DFT results

| Crystal | Symmetry | Functional | Calculated energy gap [eV] |
|---|---|---|---|
| cubic TiTaC2 | Fd-3m, no. 227 | RPBE | 0.0 |